crystal	system	functional	remark	In 1s binding energy shift in the initial-state approximation, relative to the In mean in the pristine film [eV]	In 1s binding energy shift in the initial-state approximation, relative to the same atom without the defect [eV]
low-density a-InGaZnO4 model with ρ = 4.75 g·cm⁻³	In atom (bonded to 5 O; 3.74 Å from the defect) at interstitial H (charge -1; as H on metal; nearest metals Ga at 1.6 Å, Zn at 2.1 Å, Ga at 3.2 Å, Zn at 3.4 Å and In at 3.7 Å)	DFT-r2SCAN	not checked against measurements; a learned potential made the glass; usually not the lowest form at this charge; without the cell's charged background, about 0.2 eV higher per unit of positive charge; with the core hole its sign may differ	-0.38	0.01